With r2SCAN+rVV10, we obtain for a loss peak (mostly the Si-H stretch of SiH bonded to Ge and two Si) in the infrared difference spectrum (after less before, reacting groups only, field normal to the surface, 20 cm-1 line width) of the step Si2H6(g) → Si2H5* + H* (at two bonded surface atoms (bare Ge and bare Ge)) on otherwise hydrogen-terminated Si(110) surface (1.3 nm² cell) (remark: the product may have lower forms) a harmonic wavenumber of 2128 cm-1.
Calculations on the band of the Si-O stretch of O bonded to Hf and Si (mixed with the motion of the slab's own bonds; one mode per cell) at the reacting site after the step HfCl4 → HfCl3* + Cl* on bare α-quartz SiO2(0001), closed by siloxane bridges (1.4 nm² cell) with GGA-PBEsol (remark: such values missed their lab check in r2SCAN+rVV10; the product may have lower forms) yield a harmonic wavenumber of 990 cm-1.